1. Fe3VTa2 (R-3m), Ta_V^{0}, 24-atom supercell: optPBE-vdW density of states within about 0.4 eV of the Fermi level 1.243 states/eV per atom, spin polarisation near the Fermi level -13.31 %, net spin moment of the cell 11.58 μB, largest spin moment on one atom 1.119 μB
2. IrB3(11-20) surface (P-6m2), film thickness 4.4 Å: r2SCAN+D3(BJ)+SOC density of states within about 0.2 eV of the Fermi level 0.397 states/eV per atom
3. AlZnCu2Te4 (I-42m), Va_Al^{0}, 32-atom supercell: r2SCAN mean outward shift of the defect site's first shell of neighbours -0.138 Å, largest shift of a host atom 0.139 Å
4. PdMnS2 (R-3m): PBEsol (remark: doubtful: it relaxed to a cell whose proportions differ from the given one's by over 8%) density of states within about 0.2 eV of the Fermi level 0.569 states/eV per atom, mean Fermi velocity 3.051 10⁵ m/s, spin polarisation near the Fermi level 35.97 %, shear modulus (Hill average) 43.90 GPa, Young's modulus (Hill average) 115.5 GPa, elastic constant C11 121.9 GPa